Computed values

crystal & space group & system & theory & remark & result \\
\hline
Sc2Ge2Te5 & P-3m1 & (0001) in-plane biaxial strain of +3% & rev-vdW-DF2 & doubtful: the result may have an error that comes from the set-up or the analysis & CBM effective mass 0.40 m_0 \\
Cr2SiP4 & Pnma & - & PBE & - & formation energy from the elements -0.25 eV per atom \\
Co2Ni2B3 & C2/c & - & PBE & - & magnetic moment 0.00 Bohr magnetons per atom \\
Ba2MnNiO6 & P4/mmm & -1% axial strain in the [110] direction & PBE & - & magnetic moment 0.41 Bohr magnetons per atom \\
MoSn4S10 & P-3m1 & - & optB88-vdW & doubtful: the average over energy may be far from the value at the Fermi level itself, and can even change the other way & density of states within about 0.4 eV of the Fermi energy 0.233 states/eV per atom \\
La2FeO4 & I4/mmm & - & r2SCAN & - & calculated Eg 0.00 eV \\
NiCoB2 & P21/m & -0.5% axial strain in the [100] direction & PET-OMAD-S (machine-learned potential) & - & volume per atom 7.7 Å³/atom \\
PbS & - & sheet & PBE+SOC & - & hole effective mass (harmonic mean over directions) 0.174 m_0 \\
GaAl5As6 & Pmm2 & - & r2SCAN & - & hole effective mass (harmonic mean over directions) 0.244 m_0 \\
AlCu & R-3m & -1.2% axial strain in the [0001] direction & PET-OMat-S (machine-learned potential) & - & energy difference ΔE with respect to the unstrained lattice 1.641 meV per atom; σ_uniaxial (tensile > 0) -3.265 GPa \\
SnGeSi2O8 & Immm & - & rigid-ion Morse (force field) & without LO-TO splitting & top zone-centre optical mode 1022 cm⁻¹ \\
Li2PbGeS4 & C2/m & - & LAK & - & calculated lowest direct band-gap energy E_dir 0.864 eV \\